Computed values

Q: What does r²SCAN ΔSCF on r²SCAN+rVV10 geometries give for a surface Rh atom (bonded to H and 9 Rh, and to 2 B of the adsorbate; 0.1 Å above the adsorbate-free surface's top heavy atom) beside reacted B2H6 (split into B2H5 (on Rh) and H (on Rh)) on pristine Rh(111) (surface concentration Γ = 1.01 nm⁻²) (remark: its lab check passed, but had no case like this; other products may be lower)?
A: The Rh 3d5/2 BE (vs. EF, one-point calibration to experiment) is 307.39 eV, the XPS chemical shift of Rh 3d5/2 from the substrate component is 0.17 eV, the Rh 3d5/2 CLS in the initial-state approximation, relative to the substrate peak is -0.16 eV and the final-state (screening) contribution to the Rh 3d5/2 binding energy shift from the substrate line is 0.33 eV.